| crystal | space group | case | method | remark | result |
|---|---|---|---|---|---|
| monoclinic Al4GeO8 | #12 | -2% [100] uniaxial strain | PBEsol | - | energy relative to the unstrained structure 1.916 meV atom⁻¹; stress along the uniaxial loading direction (positive for tension) -3.018 GPa |
| LiVTe2 | P63/mmc | +1% biaxial strain in the (0001) plane | MS2 | - | energy relative to the unstrained structure 1.398 meV atom⁻¹; average in-plane stress (σxx + σyy)/2 (tensile > 0) 1.143 GPa |
| chalcopyrite cadmium tin diarsenide | - | +1% [110] uniaxial strain | r2SCAN+D3(BJ) | - | energy relative to the unstrained structure 0.575 meV atom⁻¹; stress along the uniaxial loading direction (positive for tension) 0.668 GPa |
| rhombohedral Zn2Mg3S3Se2 | #160 | -1.5% [1-100] uniaxial strain | SevenNet-0 (machine-learned potential) | - | energy relative to the unstrained structure 1.011 meV atom⁻¹; stress along the uniaxial loading direction (positive for tension) -0.915 GPa |
| tetragonal copper zinc tin sulphide | #82 | under biaxial strain of +2.4% in the (001) plane | r2SCAN+SOC | - | energy relative to the unstrained structure 5.867 meV atom⁻¹; average in-plane stress (σxx + σyy)/2 (tensile > 0) 1.939 GPa |
| orthorhombic AlIn3P3Sb | #25 | under biaxial strain of +1% in the (100) plane | PET-OMat-S+D3(BJ) (machine-learned potential) | - | energy relative to the unstrained structure 1.916 meV atom⁻¹; average in-plane stress (σxx + σyy)/2 (tensile > 0) 1.170 GPa |
| Cs2Cd2SPo2 | C2/m | +2% uniaxial strain along [001] | PBEsol | - | energy relative to the unstrained structure 0.654 meV atom⁻¹; stress along the uniaxial loading direction (positive for tension) 0.291 GPa |
| wurtzite zinc monoselenide | #186 | under biaxial strain of +2% in the (11-20) plane, other dimensions fixed | LDA | - | energy relative to the unstrained structure 8.430 meV atom⁻¹; average in-plane stress (σxx + σyy)/2 (tensile > 0) 2.929 GPa |
| tetragonal Au2RhSc | #123 | -3% [110] uniaxial strain | MS2 | doubtful | energy relative to the unstrained structure 9.772 meV atom⁻¹ |
| Y2O2Se | P-3m1 | +2.4% biaxial strain in the (0001) plane | LDA | - | energy relative to the unstrained structure 13.49 meV atom⁻¹; average in-plane stress (σxx + σyy)/2 (tensile > 0) 5.317 GPa |
| monoclinic MgCa2N2 | #12 | under biaxial strain of +0.5% in the (001) plane | r2SCAN | - | energy relative to the unstrained structure 0.425 meV atom⁻¹; average in-plane stress (σxx + σyy)/2 (tensile > 0) 0.772 GPa |
| zinc blende gallium mononitride | #216 | +3% shear deformation between [110] and [001] | PBEsol | - | energy relative to the unstrained structure 4.884 meV atom⁻¹; shear stress 4.595 GPa |